DFT-r2SCAN run on InAl2AsSb2 in Cm finished: cell length a = 14.38 angstrom, lattice parameter b = 4.330 angstrom, unit-cell parameter c = 6.132 angstrom, theoretical density = 4.675 g/cm3, mean nearest-neighbour (NN) spacing = 2.575 angstrom, conventional-cell β = 114.9 °
DFT-PBEsol run on AsGa4In2Sb5 in Pm, Si(In) center (next to 4 Sb), site fraction 1/4 finished: cell length a = 7.523 angstrom, lattice parameter b = 4.364 angstrom, unit-cell parameter c = 10.65 angstrom, mean dopant–neighbour distance over the 4 closest atoms = 2.608 angstrom, ΔV/V (per-atom volumes) = -1.255 %